Computed values

Q: What does r²SCAN give for ScTi3Fe8 [R3m, #160]?
A: The electrons per atom (filled shells, Sc 3d) is 2.0, the band centre from the Fermi level (filled shells, Sc 3d) is -2.07 eV, the electrons per atom (filled shells, Ti 3d) is 2.9, the band centre from the Fermi level (filled shells, Ti 3d) is -2.01 eV, the electrons per atom (filled shells, Fe 3d) is 6.8 and the band centre from the Fermi level (filled shells, Fe 3d) is -2.62 eV.

Q: What does r²SCAN+rVV10 give for Ce2PdCuSb4 [P-4m2, #115]?
A: The electrons per atom (filled shells, Cu 3d) is 9.8, the band centre from the Fermi level (filled shells, Cu 3d) is -3.04 eV, the electrons per atom (filled shells, Sb 5s) is 1.6, the band centre from the Fermi level (filled shells, Sb 5s) is -9.44 eV, the electrons per atom (filled shells, Sb 5p) is 3.4 and the band centre from the Fermi level (filled shells, Sb 5p) is -2.90 eV.